amorphous InGaZnO4, O atom (bonded to 2 In and 2 Zn; 2.74 Å from the defect) at an O vacancy holding two H (charge 0; as two H on metals; the missing O was bonded to 3 In and 1 Ga; nearest metals Ga at 1.7 Å, In at 2.1 Å, In at 2.3 Å, In at 2.6 Å and Zn at 3.4 Å)
functional: r²SCAN
remark: such values missed their lab check; a learned potential made the glass
C_Q (e²qQ/h) of ¹⁷O: 3.56 MHz
quadrupolar asymmetry parameter ηQ: 0.35

amorphous InGaO_x (In/Ga = 3/1), O atom (bonded to 2 In and 1 Ga at 1.85 to 2.17 Å), pristine structure from quench run 1
functional: r²SCAN
remark: such values missed their lab check; a learned potential made the glass
C_Q (e²qQ/h) of ¹⁷O: 4.27 MHz
quadrupolar asymmetry parameter ηQ: 0.28

amorphous In-Ga-Zn oxide (In:Ga:Zn = 4:1:1), O atom (bonded to 3 In at 2.06 to 2.11 Å), defect-free, quenched sample 1
functional: HSE06 on r2SCAN geometries
remark: such values missed their lab check; a learned potential made the glass
C_Q (e²qQ/h) of ¹⁷O: 5.07 MHz

amorphous InZnO_x (In/Zn = 1/3), O atom (bonded to 1 In and 3 Zn; 4.00 Å from the defect) at interstitial H (charge -1; as a hydroxyl; nearest metals Zn at 2.3 Å, Zn at 2.4 Å, In at 2.7 Å, Zn at 2.7 Å and Zn at 2.8 Å)
functional: r²SCAN
remark: such values missed their lab check; a learned potential made the glass; it may ionize in a larger cell; metals trap two of the electrons, and in HSE06 such forms are almost never as stable as charge +1
C_Q (e²qQ/h) of ¹⁷O: 3.26 MHz
quadrupolar asymmetry parameter ηQ: 0.18